r²SCAN molecular dynamics run on bare anatase TiO2(101), recoil ejection of O from the surface, primary knock-on atom O, 0.64 Å deeper than the outermost atom, 3 O–Ti bonds to the slab, directed along the normal toward vacuum, 1.16 nm² cell, 0 K (remark: not checked against measurements) finished: recoil ejection threshold = 9.83 eV, minimum recoil energy for ejection over the removal energy at frozen geometry = 1.11
r²SCAN molecular dynamics run on Si0.5Ge0.5(100)-(2×1):Cl surface with one Cl bonded to each dimer atom, recoil ejection of SiCl from the surface, entire SiCl fragment knocked perpendicularly away from the surface, initially held by 3 Si–Ge bonds with its Si atom 2.03 Å lower than the highest atom, lateral cell area 1.22 nm², 0 K (remark: not checked against measurements; the threshold for a recoil of one of its atoms alone could be quite different) finished: recoil ejection threshold = 7.35 eV, minimum recoil energy for ejection over the removal energy at frozen geometry = 1.31
r²SCAN molecular dynamics run on initially adsorbate-free W(110) slab with H added at an areal density of 28.3 nm⁻², recoil ejection of H from the surface, 0.85 nm² slab at 0 K, outermost H launched along the outward normal, 1 bond to substrate W (remark: this method missed its lab check on differences between elements' cohesive energies) finished: recoil ejection threshold = 2.50 eV, minimum recoil energy for ejection over the removal energy at frozen geometry = 1.01
r²SCAN molecular dynamics run on initially bare Cu(111), then modified (added F: 1.5 per nm²), recoil ejection of Cu from the surface, kick along the outward normal to the Cu atom, which has 9 Cu-Cu and 1 Cu-F bonds to the surface and lies 1.40 Å below the highest atom, 0.66 nm² cell at 0 K (remark: this method missed its lab check on differences between elements' cohesive energies; may be off, as the trajectory didn't conserve energy well; it probably has to squeeze past another atom) finished: recoil ejection threshold = 5.69 eV, minimum recoil energy for ejection over the removal energy at frozen geometry = 1.24